formula & system & theory & remark & result \\
\hline
the reaction Si3H8* → SiH3SiH2SiH2* + H* on Si-terminated NbSi2(10-12) precovered with 9.1 Cl per nm² & 1.53 nm² cell & harmonic transition-state theory on rev-vdW-DF2 & this method missed its lab check on clean surfaces' barriers; the surface itself rearranges; an adsorbed state may be short-lived; it may split as it lands; the layer has a lower arrangement that the search missed; the layer rearranges into a higher form than its reference, and a lower one may exist; the search may have missed a lower arrangement of the layer; may include a further rebuilding of the surface; the barrier may be far too high, as the top wasn't joined to the reactant; getting through the layer probably has a higher barrier; no saddle, as the path falls straight to the products; further bonds break past the saddle & log10 of the forward rate constant in s⁻¹ at 200 °C 3.5; log10 of the forward rate constant in s⁻¹ at 300 °C 4.6; log10 of the forward rate constant in s⁻¹ at 400 °C 5.3 \\
adsorbed AlF(CH$_{3}$CH(CH$_{2}$)CH$_{3}$)2 on the aluminum-terminated (100) surface of NiAl & - & rev-vdW-DF2 & this method missed its lab check; some starts fell apart, so it may be short-lived & adsorption energy E$_{ads}$ (negative = bound) -2.41 eV; formation energy referenced to solid Al and gas-phase CH$_{4}$, HF and H$_{2}$ 1.39 eV \\
amorphous In-Ga-Zn oxide (In:Ga:Zn = 3:1:1) & O atom (bonded to 2 In, 1 Ga and 1 Zn; 2.74 Å from the defect) at interstitial H (charge -1; as a hydroxyl; nearest metals Ga at 2.5 Å, In at 2.6 Å, In at 2.7 Å, Zn at 2.8 Å and In at 2.8 Å) & r2SCAN meta-GGA & not checked against measurements; a learned potential made the glass; it may ionize in a larger cell; metals trap two of the electrons, and in HSE06 such forms are almost never as stable as charge +1; without the cell's charged background, about 0.2 eV higher per unit of positive charge; with the core hole its sign may differ & O 1s binding energy shift in the initial-state approximation, relative to the O mean in the pristine film 0.15 eV; initial-state O 1s core-level binding energy shift relative to the same atom in the defect-free structure -0.52 eV \\
amorphous oxide with a metal composition of In:Ga:Zn = 10:1:1 & O atom (bonded to 3 In and 1 Zn at 2.03 to 2.21 Å), pristine, quenched model 7 & LAK on r²SCAN geometries & such values missed their lab check; a learned potential made the glass & C_Q(¹⁷O) 1.89 MHz \\